DFT results

Compound  Space group  Functional  Density of electronic states g(E) within roughly 0.4 eV on either side of the Fermi level [states/eV per atom]  max. atomic spin moment ms [μ_B]
tetragonal Co2GdGe2  I4/mmm  PBEsol  0.726  7.031